Computed values

Within r2SCAN+rVV10, HCl-covered GaAs(110) (8.9 HCl/nm², initially bare) (1.35 nm^2 surface supercell) (remark: a rebuilt layer, which a real surface needn't reach; from a provisional projection) is found to have an avg. ICOHP (As–Ga back bonds, intact), before modification, surface As binding 1 added H of -5.00 eV and a mean ICOHP of the intact As–Ga back bonds after modification, for surface As bonded to 1 added H of -5.06 eV.
HBr-covered GaN(10-10) (4.1 HBr/nm², initially bare) (0.99 nm^2 surface supercell) was studied in r2SCAN+rVV10 (remark: from a provisional projection), where its avg. ICOHP (N–Ga back bonds, intact), before modification, surface N binding 1 added H equals -7.05 eV and its mean ICOHP of the intact N–Ga back bonds after modification, for surface N bonded to 1 added H equals -5.62 eV.